First-principles data

the gas-phase reaction TaH(OEt)4 → Ta(OEt)3 + EtOH was studied in transition-state theory on ωB97M-V//PBE0-D3(BJ) (remark: not checked against measurements; the saddle lies below the separated products), where its common logarithm of the unimolecular rate coefficient in the high-pressure limit (s⁻¹), 200 °C equals -12.6, its common logarithm of the unimolecular rate coefficient in the high-pressure limit (s⁻¹), 300 °C equals -8.0 and its common logarithm of the unimolecular rate coefficient in the high-pressure limit (s⁻¹), 400 °C equals -4.8.
Within transition-state theory on PBE0-D3(BJ), the gas-phase reaction Hf(NEt2)4 → Hf(NHEt)(NEt2)3 + C2H4 (remark: not checked against measurements) is found to have a common logarithm of the unimolecular rate coefficient in the high-pressure limit (s⁻¹), 200 °C of -16.2, a common logarithm of the unimolecular rate coefficient in the high-pressure limit (s⁻¹), 300 °C of -11.1 and a common logarithm of the unimolecular rate coefficient in the high-pressure limit (s⁻¹), 400 °C of -7.5.
Within transition-state theory on CCSD(T)//PBE0-D3(BJ), the gas-phase reaction InMe2(NMe2) → InHMe2 + MeN=CH2 (remark: not checked against measurements) is found to have a common logarithm of the unimolecular rate coefficient in the high-pressure limit (s⁻¹), 200 °C of -2.6, a common logarithm of the unimolecular rate coefficient in the high-pressure limit (s⁻¹), 300 °C of 0.2 and a common logarithm of the unimolecular rate coefficient in the high-pressure limit (s⁻¹), 400 °C of 2.3.
Within transition-state theory on ωB97M(2)//PBE0-D3(BJ), the gas-phase reaction BMe2(vinyl) → BHMe2 + C2H2 (remark: not checked against measurements) is found to have a common logarithm of the unimolecular rate coefficient in the high-pressure limit (s⁻¹), 200 °C of -11.6, a common logarithm of the unimolecular rate coefficient in the high-pressure limit (s⁻¹), 300 °C of -7.2 and a common logarithm of the unimolecular rate coefficient in the high-pressure limit (s⁻¹), 400 °C of -4.1.
Within transition-state theory on r2SCAN-D4//PBE0-D3(BJ), the gas-phase reaction Se(OiPr)2 → SeH(OiPr) + Me2CO (remark: not checked against measurements) is found to have a common logarithm of the unimolecular rate coefficient in the high-pressure limit (s⁻¹), 200 °C of -9.2, a common logarithm of the unimolecular rate coefficient in the high-pressure limit (s⁻¹), 300 °C of -5.2 and a common logarithm of the unimolecular rate coefficient in the high-pressure limit (s⁻¹), 400 °C of -2.4.
the gas-phase reaction CoHF → Co + HF was studied in transition-state theory on ωB97M(2)//PBE0-D3(BJ) (remark: not checked against measurements), where its common logarithm of the unimolecular rate coefficient in the high-pressure limit (s⁻¹), 200 °C equals -10.8, its common logarithm of the unimolecular rate coefficient in the high-pressure limit (s⁻¹), 300 °C equals -6.5 and its common logarithm of the unimolecular rate coefficient in the high-pressure limit (s⁻¹), 400 °C equals -3.5.
the gas-phase reaction InH2(SH) → InH + H2S was studied in transition-state theory on ωB97M-V//PBE0-D3(BJ) (remark: not checked against measurements), where its common logarithm of the unimolecular rate coefficient in the high-pressure limit (s⁻¹), 200 °C equals -9.5, its common logarithm of the unimolecular rate coefficient in the high-pressure limit (s⁻¹), 300 °C equals -5.4 and its common logarithm of the unimolecular rate coefficient in the high-pressure limit (s⁻¹), 400 °C equals -2.5.
Within transition-state theory on PBE0-D3(BJ), the gas-phase reaction GeH3(OEt) → GeH3(OH) + C2H4 (remark: not checked against measurements) is found to have a common logarithm of the unimolecular rate coefficient in the high-pressure limit (s⁻¹), 200 °C of -14.9, a common logarithm of the unimolecular rate coefficient in the high-pressure limit (s⁻¹), 300 °C of -9.9 and a common logarithm of the unimolecular rate coefficient in the high-pressure limit (s⁻¹), 400 °C of -6.3.
the gas-phase reaction Hf(OMe)3(OtBu) → Hf(OH)(OMe)3 + Me2C=CH2 was studied in transition-state theory on PBE0-D3(BJ) (remark: not checked against measurements), where its common logarithm of the unimolecular rate coefficient in the high-pressure limit (s⁻¹), 200 °C equals -14.0, its common logarithm of the unimolecular rate coefficient in the high-pressure limit (s⁻¹), 300 °C equals -9.2 and its common logarithm of the unimolecular rate coefficient in the high-pressure limit (s⁻¹), 400 °C equals -5.7.
Within transition-state theory on ωB97M-V//PBE0-D3(BJ), the gas-phase reaction SiH3(OMe) → SiH4 + HCHO (remark: not checked against measurements) is found to have a common logarithm of the unimolecular rate coefficient in the high-pressure limit (s⁻¹), 200 °C of -21.5, a common logarithm of the unimolecular rate coefficient in the high-pressure limit (s⁻¹), 300 °C of -15.5 and a common logarithm of the unimolecular rate coefficient in the high-pressure limit (s⁻¹), 400 °C of -11.2.
the gas-phase reaction CrO2Et2 → CrO2HEt + C2H4 was studied in transition-state theory on ωB97M-V (remark: not checked against measurements), where its common logarithm of the unimolecular rate coefficient in the high-pressure limit (s⁻¹), 200 °C equals -1.8, its common logarithm of the unimolecular rate coefficient in the high-pressure limit (s⁻¹), 300 °C equals 0.8 and its common logarithm of the unimolecular rate coefficient in the high-pressure limit (s⁻¹), 400 °C equals 2.7.
the gas-phase reaction Ti(iPr)4 → TiH(iPr)3 + propene was studied in transition-state theory on r2SCAN-D4//PBE0-D3(BJ) (remark: not checked against measurements; the saddle lies below the separated products), where its common logarithm of the unimolecular rate coefficient in the high-pressure limit (s⁻¹), 200 °C equals -0.8, its common logarithm of the unimolecular rate coefficient in the high-pressure limit (s⁻¹), 300 °C equals 1.7 and its common logarithm of the unimolecular rate coefficient in the high-pressure limit (s⁻¹), 400 °C equals 3.4.
the gas-phase reaction Sb(NiPr2)3 → Sb(NHiPr)(NiPr2)2 + propene was studied in transition-state theory on PBE0-D3(BJ) (remark: not checked against measurements), where its common logarithm of the unimolecular rate coefficient in the high-pressure limit (s⁻¹), 200 °C equals -15.8, its common logarithm of the unimolecular rate coefficient in the high-pressure limit (s⁻¹), 300 °C equals -10.7 and its common logarithm of the unimolecular rate coefficient in the high-pressure limit (s⁻¹), 400 °C equals -7.1.
the gas-phase reaction Ta(OtBu)5 → Ta(OH)(OtBu)4 + Me2C=CH2 was studied in transition-state theory on PBE0-D3(BJ)//ωB97M-V (remark: not checked against measurements), where its common logarithm of the unimolecular rate coefficient in the high-pressure limit (s⁻¹), 200 °C equals -9.0, its common logarithm of the unimolecular rate coefficient in the high-pressure limit (s⁻¹), 300 °C equals -5.0 and its common logarithm of the unimolecular rate coefficient in the high-pressure limit (s⁻¹), 400 °C equals -2.2.
Within transition-state theory on CCSD(T)//PBE0-D3(BJ), the gas-phase reaction Sn(NEt2)2 → SnH(NEt2) + EtN=CHMe (remark: not checked against measurements) is found to have a common logarithm of the unimolecular rate coefficient in the high-pressure limit (s⁻¹), 200 °C of -0.7, a common logarithm of the unimolecular rate coefficient in the high-pressure limit (s⁻¹), 300 °C of 1.8 and a common logarithm of the unimolecular rate coefficient in the high-pressure limit (s⁻¹), 400 °C of 3.5.
Within transition-state theory on PBE0-D3(BJ), the gas-phase reaction SnH3(iBu) → SnH2 + isobutane (remark: not checked against measurements) is found to have a common logarithm of the unimolecular rate coefficient in the high-pressure limit (s⁻¹), 200 °C of -10.6, a common logarithm of the unimolecular rate coefficient in the high-pressure limit (s⁻¹), 300 °C of -6.4 and a common logarithm of the unimolecular rate coefficient in the high-pressure limit (s⁻¹), 400 °C of -3.5.